First-principles data

- Al(EtCp)I adsorbed on Al-terminated NiAl(100): rev-vdW-DF2 (remark: an adsorbate's ring lies on the surface, and has nearly left its metal) shortest bond from adsorbate Al to surface Al 2.54 Å, d_min(C–Al), adsorbate C to surface Al 2.03 Å, d_min(I–Al), adsorbate I to surface Al 2.84 Å, longest C-C bond length in the adsorbate 1.57 Å, internal Al-C bond length of the adsorbate 1.99 Å, internal Al-I bond length of the adsorbate 2.74 Å
- AlH2(dmap) adsorbed on Al-terminated Ni2Al3(10-11), dmap: 1-dimethylamino-2-propoxide: rev-vdW-DF2 shortest bond from adsorbate Al to surface Al 2.61 Å, d_min(Al–Ni), adsorbate Al to surface Ni 2.66 Å, d_min(O–Al), adsorbate O to surface Al 1.89 Å, d_min(H–Al), adsorbate H to surface Al 1.74 Å, longest C-C bond length in the adsorbate 1.53 Å, internal Al-O bond length of the adsorbate 1.89 Å